At the r2SCAN+rVV10 level, C15 CsBi₂ shows a dNN(Bi–Bi) of 3.43 Å and a shortest Cs–Bi bond length of 4.02 Å.
At the r²SCAN level, orthorhombic V₁₂Zn₃Si in Pmmm shows a volume of 13.4 Å³/atom.
At the r2SCAN+rVV10 level, triclinic C₁₄H₂₈Cu₂O₂₀ in P-1 shows an elastic constant C24 of -3.6 GPa, an elastic constant C25 of 2.9 GPa, an elastic constant C26 of 5.1 GPa, an elastic constant C34 of -7.4 GPa, an elastic constant C35 of 6.5 GPa and an elastic constant C36 of -1.9 GPa.
At the r2SCAN+rVV10 level, tetragonal SrAu₂Sb₂ in P4/nmm shows a calculated bandgap of 0.00 eV.
At the r²SCAN level, Sr2PtIrN2 in Pmmm shows an imaginary part of the interband dielectric function at 0.5 eV of 22, an imaginary part of the interband dielectric function at 0.75 eV of 12, an imaginary part of the interband dielectric function at 1 eV of 7.9, an imaginary part of the interband dielectric function at 1.25 eV of 6.9, an imaginary part of the interband dielectric function at 1.5 eV of 4.4 and an imaginary part of the interband dielectric function at 2 eV of 4.0.
According to r2SCAN+rVV10, monoclinic C₈H₁₄CuN₄O₆ in P2₁ has a bulk modulus B0 of 22 GPa.
According to r²SCAN, monoclinic CsSmP₄O₁₂ in P2₁/c has an elastic constant C44 of 50.2 GPa, an elastic constant C55 of 34.9 GPa, an elastic constant C66 of 41.5 GPa, an elastic constant C15 of -7.5 GPa, an elastic constant C25 of -15.0 GPa and an elastic constant C35 of -7.1 GPa.
At the r²SCAN level, orthorhombic MnRhGe in Ima2 (remark: metallic, and in good metals electrons carry most of the heat) shows a bulk-to-shear modulus ratio of 2.46, a longitudinal sound velocity of 5.25 km s⁻¹, a transverse wave speed cT of 2.70 km s⁻¹, an average speed of sound of 3.02 km s⁻¹, a Debye temperature of 367 K and a minimal lattice thermal conductivity (k_min) of 0.99 W m⁻¹ K⁻¹.
According to r²SCAN, monoclinic Hf₄PS₅ in C2/m has a Bader partial charge averaged over Hf sites of 2.02 e, a Bader partial charge averaged over P sites of -1.99 e and a Bader partial charge averaged over S sites of -1.21 e.
At the r²SCAN level, tetragonal La₂Mo₂N₅ in P4/mmm shows a σ_abs/V for a small spherical nanoparticle in water at λ = 400–700 nm of 15 μm²/μm³ and a σ_abs/V for a small spherical nanoparticle in water at λ = 700–1350 nm of 8.9 μm²/μm³.
According to r²SCAN, monoclinic La₅CoRh in P2₁/m has a Rh 4d orbital occupancy per atom of 8.3 and an occupied Rh 4d band center relative to the Fermi level of -2.79 eV.
According to r²SCAN, CaIrCu in Imma has a L* of 80, a CIELAB red-green coordinate a* of 2, a color parameter b* of 1 and a chroma C* of 2.